DFT results

crystal  symmetry  system  method  remark  result  experiment
TaCoNi2  I-4m2  (100) surface, 7.2 Å film  GGA-PBEsol  -  surface formation energy 3.1 J/m2  -
bismuth selenobromide (BiSeBr)  -  neutral Bi-on-Br antisite (BiBr) in a sheet, 36 atoms per supercell  HSE  -  theoretical largest gap near EF 1.126 eV; theoretical energy gap between occupied and unoccupied states 1.126 eV; total magnetic moment per cell 2 μB  -
intermetallic SrAg6Zn6  C2/m  Au substitutional on Zn (AuZn) (site 1 of 2), substituted fraction x = 1/12  HSE  -  electronic DOS in a window of about ±0.4 eV centered on the Fermi energy 0.296 states/eV per atom  -
intermetallic ScPtAgZn  F-43m  -  MACE-MPA-0 (machine-learned potential)  -  modulus of rigidity (Hill average) 14.19 GPa; aggregate Young's modulus Y (VRH) 40.74 GPa; elastic stiffness constant C11 105.1 GPa; elastic stiffness constant C12 104.3 GPa; elastic stiffness constant C44 45.48 GPa; VRH Poisson's ratio 0.435  -
intermetallic HfAuIn(001)  Cmcm  film thickness 5.1 Å  HSE  -  electronic DOS in a window of about ±0.2 eV centered on the Fermi energy 0.567 states/eV per atom  -
intermetallic CaCuAl(100)  I4/mmm  film thickness 6.5 Å  optB86b-vdW  doubtful: it includes the strain energy of another functional's geometry  surface formation energy 1.0 J/m2  -
niobium sulfide Nb2S5  C2/c  -  r²SCAN  -  ρ 3.605 g/cm³; ⟨dNN⟩ 2.278 Å; lattice parameter a 15.22 Å; cell length b 6.348 Å; unit cell dimension c 6.907 Å; conventional unit-cell parameter β 107.1 degrees  -
nickel gallium phosphide Ni2GaP  P2_1/c  (010) surface plane, film thickness 8.4 Å  GGA-PBEsol  -  E_vac − EF 4.8 eV  -
scandium(III) selenide (Sc2Se3)  P2_1/m  -  GGA-PBEsol  -  theoretical smallest direct gap 0.854 eV  Sc2Se3 (Fddd): band gap 2.13 eV
Pt3Cu4  C2/m  (100) surface, 15.6 Å film  HSE  doubtful  E_vac − EF 4.7 eV  -
copper hafnium selenide Cu2HfSe3  P2_1/m  -  r²SCAN  -  atomic volume 21 Å³/atom  -
NbWMo2C2  P21  neutral H interstitial, 24-atom cell, from the pure elements  SOGGA  doubtful: it includes the strain energy of another functional's geometry  defect formation energy -0.2 eV  -
intermetallic TiMnFeCo(110)  F-43m  film thickness 6.1 Å  r²SCAN  doubtful  electronic DOS in a window of about ±0.2 eV centered on the Fermi energy 0.678 states/eV per atom; spin polarization near EF -38.25 %; largest single-site spin moment (m_max) 3.719 μB  -
BaAg5Zn2  Immm  -  r²SCAN  -  formation energy from the elements -0.1 eV/atom  -
intermetallic TiV4Cr(010)  C2/m  film thickness 6.2 Å  r²SCAN  -  theoretical energy gap 0.0 eV  -
nickel silver sulfide NiAgS4  P2/c  neutral S vacancy defect (VS) (site 2 of 2), vs. pure elements, 24 atoms/cell  GGA-PBEsol  -  defect formation energy 1.1 eV  -